Computed values

When rhombohedral GaAl₃Cu₂O₈ in R-3m, No. 166 is calculated with DFT (r2SCAN) (remark: doubtful: the cells may differ in a second way, such as a distortion that only some of them made, so their differences needn't come from the stated change), the excess enthalpy over a mechanical mixture of Fd-3m CuAl₂O₄ and Fd-3m CuGa₂O₄ is -4.037 meV atom⁻¹.